crystal; space group; method; result
tetragonal Bi2PtK2; #127; r2SCAN+rVV10; ΔE_f -0.4 eV per atom
trigonal Si2O7B2; #147; HSE06 hybrid DFT; theoretical minimum direct band gap 7.83 eV
triclinic NbScFeO6; #1; r2SCAN+U; net magnetization 0.0 μB per atom
orthorhombic FeNaO3; #26; HSE06 hybrid DFT; "theoretical minimum direct band gap 2.66 eV; theoretical density 3.42 g/cm³; E_compound − E_competing phases 348 meV per atom"
monoclinic AgBaF6; #12; r2SCAN meta-GGA; "energy cost of F2 loss 0.79 eV per molecule; first-stage gravimetric F2 release capacity 5.3 %"
monoclinic Ni2YLaO6; #4; r2SCAN meta-GGA; ΔE_f -2.5 eV per atom
CrBrCl; Pmn21; r2SCAN meta-GGA; ΔE_f -1.2 eV per atom
triclinic Cs3NiO4; #2; r2SCAN+U; "largest site-resolved magnetic moment 0.74 Bohr magnetons; magnetization 0.06 T; E(lowest non-FM order) − E(FM) 16 meV per magnetic atom"